BIn₂LaRu₂ [P4/mmm], neutral vacancy on the La sublattice, calculated in a cell of 24 atoms by r²SCAN => average outward relaxation of the first-neighbor shell around the defect -0.016 angstrom, maximum atomic displacement in the host lattice 0.297 angstrom
ordered WS₀.₅Te₁.₅ [Pmn2₁], neutral S-on-W antisite defect (next to 6 Te), calculated in a cell of 24 atoms by r2SCAN+rVV10 => average outward relaxation of the first-neighbor shell around the defect 0.271 angstrom, maximum atomic displacement in the host lattice 0.545 angstrom
AlPd₂Sc₄(0001) slab [R-3m], film 7.3 angstroms in thickness by r²SCAN => electron work function 2.70 eV
LiMn₃Pt₄Sn₄ [P-43m] by SevenNet-l3i5 (machine-learned potential) => Voigt–Reuss–Hill shear modulus 20.62 GPa, E_Hill 57.52 GPa, largest normal-mode wavenumber at the simulation cell's Brillouin-zone center 299.0 1/cm, E_mix (ref. LiPtSn and MnPtSn, both F-43m) 14.72 meV atom⁻¹, Poisson's ratio from the Hill-averaged bulk and shear moduli 0.395, v_L (polycrystal) 3.475 km/s
GaB2P3 [Imm2] by GGA-PBEsol => V/N 14.0 A^3/atom
CCs(010) slab [Pnma], film 7.4 angstroms in thickness by HSE (remark: doubtful: the cells may differ in a second way, such as a distortion that only some of them made, so their differences needn't come from the stated change) => calculated electronic band gap 2.79 eV
AgAlGa₂La [I-4m2], neutral Ag self-interstitial, calculated in a cell of 25 atoms by GGA-PBEsol => mean density of states in a window of roughly ±0.4 eV centred on E_F 0.271 states/eV per atom
Co₂Cu₂In₃Sb₃ [P3m1] by BEEF-vdW (remark: doubtful: it includes the strain energy of another functional's geometry) => formation enthalpy 0.08 eV/atom
Co₅CuNi₅ [Cm] by GGA-PBEsol => V/N 10.5 A^3/atom
AgMgZn₂(100) slab [I-4m2], film 6.1 angstroms in thickness by r²SCAN => mean density of states in a window of roughly ±0.2 eV centred on E_F 0.373 states/eV per atom
Ca₂CuP₃Pt₇ [I-4m2], neutral vacancy on the Pt sublattice (site 3 of 4), calculated in a cell of 26 atoms by r2SCAN+SOC => mean density of states in a window of roughly ±0.4 eV centred on E_F 0.411 states/eV per atom
Al₄As₄GaP(010) slab [Imm2], film 10.0 angstroms in thickness by HSEsol => E_vac − E_VBM 5.83 eV
B₂NiRh₃ [C2/m], neutral vacancy on the Ni sublattice, 36 atoms per supercell, pure elements as reference by r²SCAN => energy of formation 0.68 eV
ordered Hf₀.₇₅Ti₀.₂₅P(11-20) slab [P3m1], film 5.4 angstroms in thickness by SevenNet-0 (machine-learned potential) => surface formation energy 1.51 J/m²
In5Ga3Se5S3 [P3m1], Hg substituting for Ga (site 2 of 3), 16.7% Hg by HSE06+D3(BJ) => calculated widest gap in the density of states around E_F 0.351 eV, calculated E_LUMO − E_HOMO 0.000 eV
LaMgSn(100) slab [I4/mmm], film 4.5 angstroms in thickness by r²SCAN => average nearest-neighbor distance ⟨d_NN⟩ 3.026 angstrom, distance between the top and bottom atomic planes of the slab 2.664 angstrom, separation of the closest pair of atoms 2.931 angstrom
Br₂ClRb(010) slab [Cm], film 12.8 angstroms in thickness by LDA => EA 4.56 eV
In₂SSn(110) slab [I-42d], film 8.8 angstroms in thickness by HSE => calculated lowest direct bandgap 1.192 eV
Cu2GeS2Te [Imm2], (100) surface, 3.9 Å film by r²SCAN => EA 4.23 eV
CaGa₃Pd₂ [P6/mmm], Ta incorporated on the Ca sublattice, site fraction 1/6 by BEEF-vdW => mean density of states in a window of roughly ±0.4 eV centred on E_F 0.406 states/eV per atom
Al₂Hf₂Ni₃Pd(11-20) slab [P3m1], film 10.2 angstroms in thickness by HSE (remark: doubtful: it includes the strain energy of another functional's geometry) => surface formation energy 2.14 J/m²
SrAgIn2Sn [I4mm], (100) surface, 6.9 Å film by HSE => electron work function 3.86 eV
BCuSSe [I2₁2₁2₁], P incorporated on the S sublattice, site fraction 1/8 by MS1 => total spin magnetic moment of the cell 1 Bohr magnetons, max. atomic spin moment m_s 0.171 Bohr magnetons
FeHfMgSc [P4mm], neutral vacancy on the Mg sublattice, calculated in a cell of 32 atoms by r²SCAN => average outward relaxation of the first-neighbor shell around the defect -0.009 angstrom, maximum atomic displacement in the host lattice 0.104 angstrom